Computed values

NbMgLa₂O₆ (No. 148) by r2SCAN shifted to the HSE06 gap => theoretical absorption onset energy minus bandgap 0.13 eV, absorption threshold for vertical transitions at α = 10 μm⁻¹ 2.06 eV, coefficient of direct absorption for 589 nm light 23 per μm, ideal solar conversion efficiency of a 0.5 micron thick PV cell without phonon-assisted absorption 16.1 %
Mg3MnO2(BO3)2 (C2/m) by r2SCAN+U => mean local plus induced spin moment per Mn atom 3 Bohr magnetons